Computed values

Q: What does DFT-r2SCAN give for Ga3Al [Imm2]?
A: The average Bader volume of Ga is 18.4 Å³ and the average Bader volume of Al is 14.2 Å³.

Q: What does DFT-r2SCAN give for Cs3Rb2NpO6 [C2/m]?
A: The average Bader volume of Cs is 34.0 Å³, the average Bader volume of Rb is 25.6 Å³, the average Bader volume of Np is 13.4 Å³ and the average Bader volume of O is 16.5 Å³.

Q: What does DFT-r2SCAN give for Li2CdCl4 [Imma]?
A: The average Bader volume of Li is 3.8 Å³, the average Bader volume of Cd is 15.7 Å³ and the average Bader volume of Cl is 31.8 Å³.

Task: estimate the DFT-r2SCAN result for Zr5Sn3O (zirconium tin oxide) [P63/mcm].
Answer: average Bader volume of Zr 16.1 Å³, average Bader volume of Sn 28.4 Å³ and average Bader volume of O 11.9 Å³

Task: estimate the r²SCAN+rVV10 result for La2AtBr5 [Pm].
Answer: average Bader volume of La 21.2 Å³, average Bader volume of At 45.8 Å³ and average Bader volume of Br 33.4 Å³

Q: What does DFT-r2SCAN give for intermetallic Mg4Rh [Pbam]?
A: The average Bader volume of Mg is 10.0 Å³ and the average Bader volume of Rh is 60.4 Å³.

Q: What does DFT-r2SCAN give for BiP2O7 [P21/c]?
A: The average Bader volume of Bi is 15.7 Å³, the average Bader volume of P is 2.9 Å³ and the average Bader volume of O is 16.7 Å³.

Task: estimate the DFT-r2SCAN result for intermetallic ZrVAl [Amm2].
Answer: average Bader volume of Zr 16.9 Å³, average Bader volume of V 17.0 Å³ and average Bader volume of Al 19.0 Å³

Q: What does r²SCAN+U give for Na5LiNi2(CO3)2(PO4)2 [Pm]?
A: The average Bader volume of Na is 8.2 Å³, the average Bader volume of Li is 3.7 Å³, the average Bader volume of Ni is 9.4 Å³, the average Bader volume of C is 3.5 Å³, the average Bader volume of P is 2.8 Å³ and the average Bader volume of O is 15.4 Å³.

Task: estimate the DFT-r2SCAN result for intermetallic Ti4Nb4Rh [I4/mmm].
Answer: average Bader volume of Ti 12.3 Å³, average Bader volume of Nb 19.9 Å³ and average Bader volume of Rh 22.6 Å³

Task: estimate the r²SCAN+U result for K5PuO5 (potassium plutonium oxide) [C2/c].
Answer: average Bader volume of K 20.5 Å³, average Bader volume of Pu 19.6 Å³ and average Bader volume of O 18.2 Å³

Task: estimate the DFT-r2SCAN result for UCuAsN [P4/nmm].
Answer: average Bader volume of U 17.3 Å³, average Bader volume of Cu 12.7 Å³, average Bader volume of As 20.7 Å³ and average Bader volume of N 10.8 Å³

Q: What does DFT-r2SCAN give for Ba3Si6O12N2 [P-3]?
A: The average Bader volume of Ba is 24.7 Å³, the average Bader volume of Si is 2.9 Å³, the average Bader volume of O is 16.4 Å³ and the average Bader volume of N is 15.1 Å³.

Task: estimate the DFT-r2SCAN result for Ba3LaIn4 [P4/mmm].
Answer: average Bader volume of Ba 31.2 Å³, average Bader volume of La 27.2 Å³ and average Bader volume of In 43.4 Å³

Task: estimate the DFT-r2SCAN result for Y2Pt4Ga3 [Cmce].
Answer: average Bader volume of Y 14.5 Å³, average Bader volume of Pt 23.1 Å³ and average Bader volume of Ga 13.0 Å³

Task: estimate the DFT-r2SCAN result for CaYS2 (calcium yttrium sulfide) [P63/mmc].
Answer: average Bader volume of Ca 14.0 Å³, average Bader volume of Y 15.1 Å³ and average Bader volume of S 29.6 Å³

Task: estimate the r²SCAN+rVV10 result for Rb2CoSe2 (rubidium cobalt selenide) [Ibam].
Answer: average Bader volume of Rb 29.7 Å³, average Bader volume of Co 13.7 Å³ and average Bader volume of Se 40.8 Å³

Task: estimate the r²SCAN+rVV10 result for RbPaOSe2 [P21/m].
Answer: average Bader volume of Rb 28.3 Å³, average Bader volume of Pa 19.8 Å³, average Bader volume of O 19.0 Å³ and average Bader volume of Se 39.7 Å³

Task: estimate the DFT-r2SCAN result for SrB2O4 [P21/c].
Answer: average Bader volume of Sr 16.3 Å³, average Bader volume of B 1.2 Å³ and average Bader volume of O 13.0 Å³

Task: estimate the DFT-r2SCAN result for intermetallic BaMg2AgAu [I4mm].
Answer: average Bader volume of Ba 28.4 Å³, average Bader volume of Mg 9.3 Å³, average Bader volume of Ag 39.7 Å³ and average Bader volume of Au 42.6 Å³

Q: What does r²SCAN+U give for KVOF3 [C2/m]?
A: The average Bader volume of K is 19.0 Å³, the average Bader volume of V is 7.3 Å³, the average Bader volume of O is 18.7 Å³ and the average Bader volume of F is 14.0 Å³.

Q: What does DFT-r2SCAN give for intermetallic Sc8RhIn3 [P63mc]?
A: The average Bader volume of Sc is 13.8 Å³, the average Bader volume of Rh is 38.3 Å³ and the average Bader volume of In is 40.1 Å³.

Q: What does DFT-r2SCAN give for Y2TaIr4Ge3 (yttrium tantalum iridium germanide) [P-4m2]?
A: The average Bader volume of Y is 15.0 Å³, the average Bader volume of Ta is 14.8 Å³, the average Bader volume of Ir is 22.9 Å³ and the average Bader volume of Ge is 15.0 Å³.

Task: estimate the DFT-r2SCAN result for In2PaNbO8 [Cmmm].
Answer: average Bader volume of In 11.7 Å³, average Bader volume of Pa 15.9 Å³, average Bader volume of Nb 9.1 Å³ and average Bader volume of O 13.8 Å³

Q: What does r²SCAN+rVV10 give for Pb3Sn4S8 (lead tin sulfide) [C2/m]?
A: The average Bader volume of Pb is 24.4 Å³, the average Bader volume of Sn is 21.2 Å³ and the average Bader volume of S is 28.7 Å³.

Q: What does DFT-r2SCAN give for CmSF [P4/nmm]?
A: The average Bader volume of Cm is 17.3 Å³, the average Bader volume of S is 23.9 Å³ and the average Bader volume of F is 11.4 Å³.

Q: What does DFT-r2SCAN give for Ba2(C3O3N3)(OCN) [P-1]?
A: The average Bader volume of Ba is 24.8 Å³, the average Bader volume of C is 4.7 Å³, the average Bader volume of O is 15.5 Å³ and the average Bader volume of N is 15.5 Å³.

Task: estimate the DFT-r2SCAN result for Sc3Cu4Si4 [Immm].
Answer: average Bader volume of Sc 10.9 Å³, average Bader volume of Cu 13.9 Å³ and average Bader volume of Si 18.9 Å³

Task: estimate the DFT-r2SCAN result for LaRu2SnP [P4/nmm].
Answer: average Bader volume of La 20.3 Å³, average Bader volume of Ru 18.9 Å³, average Bader volume of Sn 19.9 Å³ and average Bader volume of P 15.9 Å³

Q: What does DFT-r2SCAN give for intermetallic Ba2Ag4Zn3Al [P-4m2]?
A: The average Bader volume of Ba is 27.1 Å³, the average Bader volume of Ag is 26.2 Å³, the average Bader volume of Zn is 19.2 Å³ and the average Bader volume of Al is 17.1 Å³.

Task: estimate the DFT-r2SCAN result for Y6GeC2S3 [C2/m].
Answer: average Bader volume of Y 14.8 Å³, average Bader volume of Ge 30.6 Å³, average Bader volume of C 22.0 Å³ and average Bader volume of S 27.8 Å³

Q: What does DFT-r2SCAN give for TaNbRu2Sb2 [Pm]?
A: The average Bader volume of Ta is 15.8 Å³, the average Bader volume of Nb is 15.4 Å³, the average Bader volume of Ru is 20.1 Å³ and the average Bader volume of Sb is 22.7 Å³.